Calculated properties

Task: estimate the r2SCAN result for Ga segregated at the Σ5 (210)[001] symmetric tilt grain boundary in fcc Ag (most stable site, one solute atom per 0.75 nm²).
Answer: shortest Ga-Ag distance from the solute 2.61 Å, Bader charge of the Ga solute 0.30 e and Voronoi volume of the Ga solute 15.7 Å³